Within r2SCAN, Ge₅SiO₁₂ (space group No. 2) is found to have a net moment of 0.00 μB per atom. Fe₂Ru₃Al (space group No. 123) was studied in r2SCAN, where its density equals 9.33 g/cm³, its energy above competing phases equals 38 meV/atom, its cohesive energy equals 5.52 eV/atom and its states at Fermi level equals 0.70 per eV per atom. Within r²SCAN+D4, S (111) (space group No. 58) is found to have a surface energy of 0.12 J/m². GaSbSe₃ (space group No. 14) (nonmagnetic calculation) was studied in r²SCAN+rVV10, where its volume equals 27.4 Å³ per atom. ZnPd₂SiO₅ (space group No. 122) was studied in r2SCAN, where its volume equals 12.2 Å³ per atom. Within r2SCAN, Co₂VSi (space group No. 194) (remark: the magnetic order is undecided) is found to have a largest atomic moment of 0.49 μB, a magnetisation of 0.00 T, a size of the spin polarisation at Fermi level of 0.00 % and a lead of parallel spins over the best other order of -3 meV per magnetic atom. Within r²SCAN+rVV10, Zn2TiTe4 (space group P2) (remark: the magnetic order is undecided) is found to have a largest atomic moment of 0.64 μB, a magnetisation of 0.00 T, a size of the spin polarisation at Fermi level of 13 % and a lead of parallel spins over the best other order of 2 meV per magnetic atom. NiMnO₂ (space group No. 58) was studied in r²SCAN+U, where its net moment equals 0.00 μB per atom. Au₂Al₃Si₅ (space group No. 11) was studied in r2SCAN, where its volume equals 19.1 Å³ per atom. LiNiMnO₄ (space group No. 74) (double counting: following, bands: pbesol, kelvin: 600) was studied in PBEsol+DMFT at 600 K, where its magnetic ions' share of the states at the poorer edge of the gap by DMFT, taken as 0 if there is no gap or a wide band sets it equals 0.00 %. SrInO₂(NO₂) (space group No. 2) was studied in r2SCAN, where its volume equals 13.8 Å³ per atom. Within r2SCAN, Mn₂CuGa (space group No. 123) is found to have a volume of 13.7 Å³ per atom.